DFT results

| compound | case | theory | remark | result |
|---|---|---|---|---|
| amorphous InGaZnO4 cooled from the melt at 270 K/ps | Ga atom (bonded to 4 O; 3.15 Å from the defect) at interstitial H (charge -1; as H on metal; nearest metals Zn at 1.6 Å, Zn at 2.0 Å, In at 2.7 Å, Ga at 2.8 Å and Zn at 3.1 Å) | r2SCAN | such values missed their lab check; a learned potential made the glass; usually not the lowest form at this charge; includes a lasting rearrangement of the glass | NQCC C_Q for Ga-71 -20.3 MHz; quadrupolar asymmetry parameter ηQ 0.63 |
| amorphous Ga2O3 | Ga atom (bonded to 4 O at 1.83 to 1.89 Å) (the lower in coupling of 2 such), defect-free, quenched sample 3 | LAK on r²SCAN geometries | such values missed their lab check; a learned potential made the glass | NQCC C_Q for Ga-71 -15.2 MHz |